First-principles data

## CoZnF₅ (C2/c)
r2SCAN+U results
rate of change of the band gap with pressure: -1.3 meV/GPa
calculated dE_g/d ln V: 0.12 eV
calculated volume deformation potential of the minimum direct band gap: 0.07 eV
fractional change in magnetic moment per fractional change in volume: 0.04
bulk modulus under hydrostatic loading: 87.1 GPa